| compound | space group | theory | electron effective mass m* [m_e] |
|---|---|---|---|
| SiGeN2O | P21, monoclinic | r2SCAN | 0.42 |